{"formula": "Y₂VO₄(PO₄)", "sg": "I4̄m2, #119", "xc": "r²SCAN+U", "magnetic moment per atom [μB per atom]": 0.00}